Calculated properties

## Mg3Pt2Cd2 in R-3m, No. 166, at the lattice parameters of Mg3Pt2In2
PBEsol results
mean density of states in a window of roughly ±0.2 eV centred on E_F: 0.359 states/eV per atom
polycrystalline shear modulus in the Voigt-Reuss-Hill approximation: 18.58 GPa
Young's modulus (Voigt–Reuss–Hill average): 52.00 GPa
C11: 137.7 GPa
C12: 109.5 GPa
C13: 51.63 GPa

## TaRuFeIn in F-43m, No. 216
PBEsol results
mean density of states in a window of roughly ±0.2 eV centred on E_F: 0.226 states/eV per atom
avg. Fermi velocity v_F: 2.228 10⁵ m/s
polycrystalline shear modulus in the Voigt-Reuss-Hill approximation: 109.0 GPa
Young's modulus (Voigt–Reuss–Hill average): 282.8 GPa
C11: 362.7 GPa
C12: 166.2 GPa

## ordered WGe0.5Sn1.5 in Cm, No. 8
revTPSS results
mean density of states in a window of roughly ±0.2 eV centred on E_F: 0.277 states/eV per atom

## Ti2CuAl in Pmmm, No. 47, +3% (001) biaxial strain, out-of-plane dimension fixed
optB88-vdW results
mean density of states in a window of roughly ±0.2 eV centred on E_F: 0.894 states/eV per atom
strain energy E_s: 22.69 meV/atom
mean in-plane normal stress in the tension-positive convention: 7.458 GPa